Computed values

According to r2SCAN, CaAg2Sn (Fm-3m, No. 225) (remark: doubtful) has a mean magnitude of the group velocity on the Fermi surface of 9.723 10⁵ m/s.